First-principles data

PBEsol predicts that the surface step with line direction [0001] on the (10$\bar{1}$0) plane of cobalt metal (Co) (space group P6$_3$/mmc) (10-fold coordinated Co atom (cutoff 2.92 Å) on the unreconstructed (3$\bar{1}$$\bar{2}$0) vicinal surface, monolayer-high steps, 6.1 Å wide terraces with closely spaced top two planes, PBEsol minimum-energy edge termination with 7-fold coordinated Co as its least coordinated atom) has an atomic shift from the bulk-truncated position perpendicular to the vicinal plane (positive toward the vacuum) of 0.01 Å, a mean bond strain with respect to the bulk crystal of -0.6 %, a centre of the occupied d band (ε$_d$ − E$_F$) of -2.21 eV and a local magnetic moment of 1.68 μ_B.

PBEsol gives the surface step with line direction [$\bar{1}$11] on the (211) plane of wolfram (W) (space group Im$\bar{3}$m) (mean for W atoms coordinated by 12 atoms within 3.28 Å, non-reconstructed (734) vicinal with single-height steps separating terraces of width 15.6 Å) an atomic shift from the bulk-truncated position perpendicular to the vicinal plane (positive toward the vacuum) of 0.03 Å, a mean bond strain with respect to the bulk crystal of -0.7 % and a centre of the occupied d band (ε$_d$ − E$_F$) of -2.71 eV.